DFT results

crystal & space group & case & theory & result \\
\hline
Na2LiSn & P63/mmc & (10-10) surface, 8.7 Å film & PET-OMat-S (machine-learned potential) & surface energy 0.5 J m⁻² \\
β-hafnium nitride iodide & - & isolated sheet, number of layers: 2 & PBE+D3(BJ) & cleavage energy E$_{cl}$ 0.4 J m⁻² \\
O$_4$Sn$_3$Zn & I4mm & isolated sheet, layer count 1 & PBE+D3(BJ) & mean nearest-neighbor separation 2.100 angstrom; vertical distance between the top and bottom atoms 2.338 angstrom; a 5.469 angstrom \\
NiW & P4/mmm & - & GGA-PBEsol & average DOS within approximately ±0.2 eV of the Fermi level 0.919 states/eV per atom \\